Formula  Symmetry  System  Theory  Remark  Result
anatase TiO2(101) after fluorination to 10.3 F nm⁻²  -  top Ti atom (originally bonded to 4 O and 2 F), 1.16 nm² cell  r2SCAN+rVV10  -  Bader charge on Ti 2.42 e; length of the shortest bond between Ti and a surface atom 1.93 Å
amorphous Al2O3 on an amorphous SiO2 substrate  -  O atom (bonded to 1 Si at 1.60 Å and 1 Al at 1.73 Å with an angle of 109°; 4.7 Å from the defect's centre; 0.5 Å into the amorphous Al2O3 from the interface) at an O vacancy (charge 0; 1.7 Å into the amorphous SiO2 from the interface) in a stack  PBEsol ΔSCF on HSE06 geometries  atoms' shifts narrowly missed their lab check; one small model of the interface  O 1s chemical shift from the average binding energy in the bulk-like region of the amorphous Al2O3 in the absence of the defect -0.52 eV; oxygen 1s chemical shift excluding final-state screening, referred to the average photoemission line inside the amorphous Al2O3 film without the defect -0.82 eV; final-state contribution to the O 1s core-level shift relative to the mean line inside defect-free amorphous Al2O3 0.30 eV
zinc-blende gallium monoarsenide  F-43m  Ga vacancy defect (Vac(Ga)), charge -1, spin 1, about C3v symmetry, nucleus: Ga with 4 As at 2.45 to 2.46 Å, 4.86 Å from the atom with the most spin, mean of 3 alike  DD-PBE0 on HSE06 geometries  probably depends on the cell's size  spin-up minus spin-down electron count in the atom's Voronoi cell 0.000 electrons
wurtzite GaN with Dy on 33.3% of the cation sites  -  stress-free, one quasi-random Ga32Dy16N48 cell, single domain  r²SCAN  not checked against measurements  33 component of the piezoelectric stress tensor e 1.63 C/m²; 31 component of the piezoelectric stress tensor e -0.61 C/m²; 15 component of the piezoelectric stress tensor e -0.32 C/m²; effective thin-film piezoelectric coefficient e31,f -1.46 C/m²
cation-codoped polar orthorhombic ZrO2 containing Ca (6.25% of cation sites) and W (6.25% of cation sites)  -  stress-free, one quasi-random Zr28Ca2W2O64 cell  r2SCAN+rVV10  -  average volume per cation 34.00 Å^3; ⟨δ_polar⟩ of the anions from fluorite sites 0.281 Å
OH-terminated α-cristobalite SiO2(101) bearing 4.9 single Si–OH groups per square nanometer  -  F atom (bonded to B; F-B 1.34 Å) of intact adsorbed BF3, coverage 0.61 per nm²  r2SCAN+rVV10  -  height z (z = 0 at the top heavy atom of the adsorbate-free surface) 2.3 Å
gaseous CuCp(OH)  -  name: (cyclopentadienyl)(hydroxo)copper  binary-encounter-Bethe (BEB) theory on Hartree-Fock orbitals with an ωB97M-V threshold  not checked against measurements; Hartree-Fock's electronic state may differ from DFT's  total electron-impact ionization cross section Q_ion(70 eV) 14.2 Å²; total electron-impact ionization cross section Q_ion(100 eV) 14.3 Å²; total electron-impact ionization cross section Q_ion(200 eV) 12.0 Å²; total electron-impact ionization cross section Q_ion(500 eV) 7.53 Å²; total electron-impact ionization cross section Q_ion(1000 eV) 4.72 Å²
the reaction cyclo[C(CHCH3)CHCHCHCH]* + O* → cyclo[C(CHCH2)CHCHCHCH]* + OH* on Ni(111)  -  -  harmonic transition-state theory on rev-vdW-DF2  this method missed its lab check on barriers  log10 of the forward rate constant in site⁻¹ s⁻¹ at 200 °C and unit coverages 2.3; log10 of the forward rate constant in site⁻¹ s⁻¹ at 300 °C and unit coverages 4.1; log10 of the forward rate constant in site⁻¹ s⁻¹ at 400 °C and unit coverages 5.5; log10(k_rev/s⁻¹) at 300 °C, per site at unit coverages 3.9
dissociative electron capture by gaseous RuH2F2 to give RuHF2 + H⁻  -  -  ωB97M-V//ωB97X-D3(BJ)  not checked against measurements  thermochemical onset at 0 K 1.61 eV
hexagonal wurtzite Al0.67Sc0.33N(0001) slab between the Al-terminated (001) surfaces of two CoAl electrodes shorted together  -  8 cation planes thick, ordered alloy with zigzag chains of the rarer cation, CsCl-type CoAl strained to fit the film, abrupt single-domain model  r2SCAN+rVV10  not checked against measurements  polarization along the film normal for the mid-film geometry at zero electric field, with respect to the layered hexagonal structure 111.0 μC/cm²; out-of-plane strain ε_zz in the middle of the film (vs. bulk at the same in-plane lattice constants) 0.6 %; mean bulk cation–anion polar displacement along the out-of-plane direction 0.50 Å
atomic titanium overlayer on the silicon-terminated (210) face of TiSi (unit cell with b < c < a)  -  0.97 nm² cell  optB88-vdW//rev-vdW-DF2  not checked against measurements  E_form per adsorbate (mean, 1.0 nm⁻², μ_Ti = bulk Ti) 1.12 eV; E_form per adsorbate (mean, 16.4 nm⁻², μ_Ti = bulk Ti) 0.26 eV
bare RuAl (110) substrate  -  surface Al atom (bonded to 6 Ru and 4 Al, and to Cl and P of the adsorbate; level with the adsorbate-free surface's top heavy atom; one of 2 alike) beside reacted PCl3 (split into P (on Al and Ru) and 3 × Cl (on Al and Ru)), coverage 1.00 per nm²  PBEsol ΔSCF on r2SCAN+rVV10 geometries  its lab check passed, but had no case like this; other products may be lower  Al 2p3/2 binding energy shift relative to the substrate peak 1.05 eV
amorphous phase of In-Ga-Zn-O with 1:4:1 cation stoichiometry  -  Ga atom (bonded to 5 O; 3.83 Å from the defect) at interstitial H (charge -1; as a hydroxyl; nearest metals Ga at 2.4 Å, In at 2.4 Å, Ga at 2.6 Å, Ga at 2.7 Å and Ga at 3.3 Å)  r²SCAN  such values missed their lab check; a learned potential made the glass; metals trap two of the electrons, and in HSE06 such forms are almost never as stable as charge +1; includes a lasting rearrangement of the glass  ⁷¹Ga QCC (C_Q) 23.0 MHz; quadrupole asymmetry parameter η 0.49
CH3CH(CH3)CH3 on Al-terminated Al3Ta(110)  -  -  detailed balance with unit sticking on r2SCAN+rVV10//rev-vdW-DF2  the same calculation in rev-vdW-DF2 missed its lab check on binding energies  log10(k_d/s⁻¹) for desorption at 200 °C 12.0; log10(k_d/s⁻¹) for desorption at 300 °C 12.4; log10(k_d/s⁻¹) for desorption at 400 °C 12.7
perovskite SrTiO3 with 2 substitutional La_Sr and 1 V_Sr in 8 formula units  -  lowest arrangement found, stress-free, space group P-4m2  GGA-PBEsol  not checked against measurements  computed electronic band gap 2.14 eV
CuAl2(001) (θ phase, Al termination) with In on one top-plane Al site  -  -  RPBE on rescaled rev-vdW-DF2 geometries  the same calculation in rev-vdW-DF2 missed its lab check on pure metals  substitutional incorporation energy (In source: gaseous InH3 minus 3/2 H2, Al sink: crystalline Al) -1.83 eV; energy change on moving the impurity to this site from an equivalent site 4.7 Å below the surface -0.83 eV